DFT results

ZrB$_{2}$ (zirconium diboride) (No. 191), O hopping between interstitial positions, (001) in-plane diffusion, highest-lying saddle configuration, oxygen neighboured by 2 B by r²SCAN -> vibrational energy ħω of O in the fixed host (lower of two modes across the path) 87 meV, vibrational energy ħω of O in the fixed host (higher of two modes across the path) 101 meV